First-principles data

compound; space group; system; theory; remark; result
Rh interstitial in a-Ru70Ta30; -; relaxed from the largest voids, mean over sites; PBEsol on r2SCAN geometries; "not checked against measurements; a learned potential made the glass; other atoms move most in some hops"; E_sol at the saddle point of the easiest hop, referenced to bulk Rh 1.53 eV
Bi2Hf; Pnnm, no. 58; r2SCAN structure, axes c < a < b; HSE06; without dispersion, so weakly bound layers or chains may lie too far apart; "Sharvin conductance per unit area through the (001) plane 0.106 ×10¹⁵ S/m²; Sharvin conductance per unit area through the (100) plane 0.0700 ×10¹⁵ S/m²; Sharvin conductance per unit area through the (010) plane 0.109 ×10¹⁵ S/m²; Sharvin conductance per unit area through the (110) plane 0.0822 ×10¹⁵ S/m²; Sharvin conductance per unit area through the (101) plane 0.102 ×10¹⁵ S/m²; Sharvin conductance per unit area through the (011) plane 0.107 ×10¹⁵ S/m²"
gas-phase dissociative electron attachment e⁻ + Mo(iPrCp)H → Mo(iPrCp)⁻ + H; -; -; r2SCAN-D4//ωB97X-D3(BJ); "not checked against measurements; a ground state's spin is unsure"; thermochemical onset at 0 K 1.97 eV
gaseous Ge2H6; -; name: digermane; r2SCAN-D4//ωB97X-D3(BJ); "not checked against measurements; the ion is at best metastable"; "adiabatic electron affinity Eea -0.09 eV; first VDE of the corresponding monoanion 1.24 eV"
freestanding rutile-type SnO2 (P42/mnm) nanosheet with (100) faces and a thickness of 10 cation layers; -; bare; PBEsol on r2SCAN+rVV10 geometries; not checked against measurements; "E_surf (mean of both faces) 1.26 J m⁻²; energy with the rutile-structured bulk (P42/mnm) taken as zero 240.0 meV per cation; abs. face-to-face vacuum-level offset 0.01 eV"
α-quartz SiO2; -; Si self-interstitial (Si_i), charge +3, spin 1/2, about C1 symmetry, nucleus: O with 2 Si at 1.58 to 1.67 Å, 1.58 Å from the atom with the most spin; DD-PBE0 on HSE06 geometries; this charge is never the stable one; "¹⁷O isotropic hyperfine coupling constant -76.3 MHz; ¹⁷O anisotropic HFCC A_aniso (A∥ = A_iso + 2A_aniso) -8.96 MHz; nuclear quadrupole coupling constant of ¹⁷O -5.28 MHz; ∫(ρ↑ − ρ↓) dV over the atom's Voronoi cell 0.046 electrons"
bimolecular oxidative-addition reaction between Ni(CO)3(g) and CH3CH2I(g) producing Ni(C2H5)I(CO)3(g); -; -; transition-state theory with Eckart tunneling on ωB97M-V//ωB97X-D3(BJ); "this method missed its lab check on rates; may be far slower at low pressure; backside and radical paths weren't searched"; "common logarithm of the high-pressure limiting rate coefficient in cm³ molecule⁻¹ s⁻¹ at 100 °C -29.1; common logarithm of the high-pressure limiting rate coefficient in cm³ molecule⁻¹ s⁻¹ at 200 °C -26.0; common logarithm of the high-pressure limiting rate coefficient in cm³ molecule⁻¹ s⁻¹ at 300 °C -24.0; common logarithm of the high-pressure limiting rate coefficient in cm³ molecule⁻¹ s⁻¹ at 400 °C -22.5"
a single Cu adatom on Cu(111) with Ta in a quarter of its top layer; -; -; r2SCAN+rVV10; "this method missed its lab check on metal adatoms; the added element's arrangement is assumed"; Eb of the adatom relative to the free atom (negative = bound) -3.375 eV
P42/nmc HfO2 containing 6.25 cation% La, 6.25 cation% Al and compensating vacancies on 3.12% of O sites; -; stress-free, one quasi-random Hf28La2Al2O62 cell; PBEsol; "not checked against measurements; the tetragonal cell is distorted, and is tetragonal only on average"; "short lattice constant of the pseudocubic cell 5.076 Å; length of the middle pseudocubic axis 5.086 Å; longest edge of the pseudocubic cell 5.139 Å"
Mg-Hf co-doped wurtzite Al0.67Sc0.33N with 8.33% Mg and 8.33% Hf on the cation sites; -; stress-free, one quasi-random Al24Sc16Hf4Mg4N48 cell, lowest unconstrained path found for polarization reversal in 48 formula units; r2SCAN; not checked against measurements; polarization switching barrier 25.7 meV per formula unit
zinc-blende GaAs; F-43m, no. 216; H–B complex (H_i–B_Ga), charge 0, C3v symmetry, atom: the defect's H, with 1 B as neighbours; r2SCAN; -; "Einstein frequency along the stiffest axis (all other atoms fixed) 1961 cm^-1; Einstein wavenumber along the intermediate principal axis (all other atoms fixed) 765 cm^-1; Einstein-oscillator wavenumber ν̃_E for one atom vibrating along its axis of smallest force constant in an otherwise rigid lattice 765 cm^-1"
amorphous HfO2 between TiN(001) electrodes; -; "O atom (bonded to 4 Hf at 2.04 to 2.83 Å; 2.6 Å from the defect's centre; 4.5 Å into the amorphous HfO2 from the electrode's outer plane) at an O vacancy (4.3 Å into the amorphous HfO2 from the electrode's outer plane) in a stack"; PBEsol ΔSCF on r2SCAN geometries; "atoms' shifts narrowly missed their lab check; one small model of the interface; the stack has a lower, rebuilt form; the shift's zero is unsure by a few tenths of an eV"; "O 1s BE shift (reference: mean peak position in defect-free amorphous HfO2, 3–5.5 Å from the metal) -0.11 eV; initial-state part of the O 1s XPS chemical shift, measured from the mean line position 3–5.5 Å away from the metal in amorphous HfO2 with the defect absent 0.08 eV; final-state relaxation contribution to the O 1s BE shift relative to the average for atoms 3 to 5.5 Å from the metal in pristine amorphous HfO2 -0.19 eV"
reaction Ru(C6H6)(chd)* → Ru(C6H6)* + chd* on Ru(0001) precovered with 7.5 H per nm²; -; 1.59 nm² cell, chd: 1,3-cyclohexadiene; RPBE//rev-vdW-DF2; "the clean surface's value is doubtful; only an estimate, as no saddle converged; it binds differently on the clean surface"; difference in gas-referenced transition-state energy between the covered and clean surfaces (covered − clean) 1.91 eV
F adatom on the Si-terminated (111) surface of CoSi2; -; -; rev-vdW-DF2; this method missed its lab check; "energy of adsorption (negative = exothermic) -4.98 eV; E_f (vs. HF(g), H2(g)) -1.09 eV"
amorphous gallium zinc oxide (Ga:Zn = 2:1 in atomic ratio) with interstitial hydrogen; -; 168-atom sample no. 4; r2SCAN + transition-state theory; "a learned potential made the glass; not checked against measurements"; "hydrogen/deuterium diffusion coefficient ratio, DH/DD, at 100 °C 1.6; hydrogen/deuterium diffusion coefficient ratio, DH/DD, at 200 °C 1.5; hydrogen/deuterium diffusion coefficient ratio, DH/DD, at 300 °C 1.4; hydrogen/deuterium diffusion coefficient ratio, DH/DD, at 400 °C 1.4"
adsorbed HCl on rutile TiO2(110) after chlorination to 2.6 terminal plus 2.6 bridging Cl per nm²; -; coverage 0.87 per nm², intact; RPBE-D3//r2SCAN+rVV10; "not checked against measurements; depends on the slab's thickness"; adsorption energy, defined as E(adsorbate/surface) − E(surface) − E(free adsorbate) -0.42 eV
MFM capacitor at 0 V (ferroelectric: Pca21 Hf0.5Zr0.5O2 (111), both electrodes: N-terminated VN (111)); -; 6 cation planes thick, ordered alloy, rock-salt VN strained to fit the film, abrupt single-domain model, polarization counted from cubic fluorite, at the interface that the polarization points toward; r2SCAN+rVV10; "not checked against measurements; the electrode is strained by up to 6.9%; an electrode reconstructed"; "interfacial O–V contact density (O in the film, V in the electrode) 4.4 per nm²; minimum d(O–V) across the interface (film O, electrode V) 1.89 Å; average O(film)–V(electrode) contact distance 1.90 Å; interfacial Hf–N contact density (Hf in the film, N in the electrode) 2.2 per nm²; minimum d(Hf–N) across the interface (film Hf, electrode N) 2.20 Å; average Hf(film)–N(electrode) contact distance 2.20 Å"
clean (110) facet of W; -; "bis(ethylbenzene)molybdenum adsorbed on a full inhibitor layer of ethanol (bound by EtOH → C2H5O* + ½ H2; 6.7 per nm²), 1.48 nm² cell"; r2SCAN+rVV10; not checked against measurements; adsorption energy of the intact molecule, negative when bound -0.73 eV
the gas-phase dissociative electron attachment e⁻ + AsO2Cl → AsO2 + Cl⁻; -; -; ωB97M-V//ωB97X-D3(BJ); not checked against measurements; thermochemical onset at 0 K -1.00 eV
TiC; Fm-3m; Zn on C's site; PBEsol on r2SCAN geometries; not checked against measurements; Zn impurity formation energy, referenced to bulk Zn and diamond 3.31 eV
reaction H2* + Br* → HBr* + H* on Si/Ti-terminated C54-TiSi2(131) (axes a < b < c); -; -; harmonic transition-state theory on RPBE//rev-vdW-DF2; DFT didn't follow the whole path; "log10 k_fwd (s⁻¹ per site, unit coverages) at 200 °C -8.7; log10 k_fwd (s⁻¹ per site, unit coverages) at 300 °C -4.9; log10 k_fwd (s⁻¹ per site, unit coverages) at 400 °C -2.3"
complex of one oxygen vacancy and 2 hydrogen atoms near the a-HfO2/a-InGa3Zn2O8 interface; -; 2.0 Å into the amorphous HfO2 from interface 1; HSE06; "one site in one model; shallow levels aren't counted; the passivant doesn't stay bonded at the defect; includes a wider rearrangement of the stack"; equilibrium charge state over the entire bandgap of amorphous InGa3Zn2O8 4 e
gaseous CoI2⁺; -; quintet, cation of: cobalt diiodide; ωB97X-D3(BJ); a ground state's spin is unsure; "Hirshfeld charge of the cobalt atom 0.41 e; Hirshfeld charge on each I atom 0.29 e; Hirshfeld atomic spin population of cobalt 2.58; Hirshfeld spin density on each iodine atom 0.71"
*AlH(CH3)2 → *Al(CH3)2 + *H on the Al/Ir-terminated IrAl(110) facet; -; -; r2SCAN+rVV10//rev-vdW-DF2; "this method puts whole depositions too far uphill; a bond is so stretched that an adsorbate may be little more than its pieces"; reaction energy at infinite separation of the adsorbed species -0.11 eV
YAG (Al5Y3O12); Ia-3d, no. 230; B incorporated on the Y sublattice (B_Y); G0W0 from r2SCAN + r2SCAN relaxation energies; "the carriers may be the host's own; a charge may not be stable; the host's gap may be too narrow; not converged with the cell's size; not checked against measurements"; (-/2-) defect level above the top of the valence band 6.38 eV
one rhodium atom on an unsupported 1H-MoS2 monolayer with two neighbouring columns of sulfur removed; -; where it lands, in a periodic sheet of 77 atoms; HSE06+rVV10 on r2SCAN+rVV10 geometries; -; "E_HOMO − E_vac (atom side) -6.01 eV; energy of the lowest unoccupied state referenced to the atom-side vacuum level -4.89 eV"
the gas-phase dissociative ionization e⁻ + GaFCl2 → GaFCl⁺ + Cl + 2 e⁻; -; -; r2SCAN-D4//ωB97X-D3(BJ); not checked against measurements; thermochemical onset at 0 K 12.84 eV
melt-quenched amorphous InGaZnO4 (quench rate 3 K/ps); -; "In atom (bonded to 6 O; 3.72 Å from the defect) at an O vacancy holding two H (charge 0; as two H on metals; the missing O was bonded to 2 In and 1 Ga; nearest metals Ga at 1.9 Å, In at 2.0 Å, In at 2.5 Å, Zn at 3.1 Å and Ga at 3.4 Å)"; r2SCAN; "not checked against measurements; a learned potential made the glass; with the core hole its sign may differ"; "initial-state ΔBE(In 1s) vs. the In mean in the defect-free film 0.10 eV; initial-state chemical shift of the In 1s XPS binding energy from the same atom's defect-free value 0.09 eV"
capture of a free electron by vapor-phase AlH(OH) with dissociation to AlH⁻ + OH; -; -; B2GP-PLYP-D3(BJ)//ωB97X-D3(BJ); not checked against measurements; thermochemical onset at 0 K 3.95 eV
a-HfO2 slab with 6.7 surface OH per nm²; -; "reaction O-H* + HfCl4 → O-HfCl3* + HCl at a full inhibitor layer of (dimethylamino)trimethylsilane (bound by SiMe3(NMe2) + H* → SiC3H9* + C2H7N; 2.5 per nm²), 1.19 nm² cell, gas at 10 Pa"; transition-state theory on optB88-vdW//r2SCAN+rVV10; "not checked against measurements; one patch of a glass that a learned potential made; with estimated vibrations"; "log10 of the site-normalized net reaction rate in s⁻¹ at 150 °C, with competing channels neglected 1.4; log10 of the site-normalized net reaction rate in s⁻¹ at 250 °C, with competing channels neglected 0.7; log10 of the site-normalized net reaction rate in s⁻¹ at 350 °C, with competing channels neglected 0.3"
wurtzite GaN with B on 16.7% of the cation sites; -; (0001) film at -2% biaxial strain, one quasi-random Ga40B8N48 cell, lowest unconstrained path found for polarization reversal in 48 formula units; LDA; not checked against measurements; polarization switching barrier 123.7 meV per formula unit
bare, unpassivated (110) NiAl; -; "surface Al atom (bonded to 6 Ni and 4 Al, and to Cl of the adsorbate; level with the adsorbate-free surface's top heavy atom; one of 2 alike) beside reacted SiH3Cl (split into SiH3 (on Ni) and Cl (on Al and Ni)), coverage 1.08 per nm²"; r2SCAN ΔSCF on r2SCAN+rVV10 geometries; "its lab check passed, but had no case like this; its calibration, in a metal, may not carry over; other products may be lower"; Al 2p3/2 binding energy (referenced to the Fermi level, calibrated to one measured line) 72.74 eV